Within LDA, NaHg2GaS4 in I-42m (+0.75% biaxial strain in the (001) plane) is found to have an electron effective mass of 0.11 m_e. Within r2SCAN+D3(BJ), C6H18BGaO in P2_1/c (at 2 GPa) is found to have an electron effective mass of 0.91 m_e.